Computed values

| Crystal | Symmetry | Method | Average volume per atom [A^3/atom] |
|---|---|---|---|
| Pd4Ag | R-3m | HISS | 15.4 |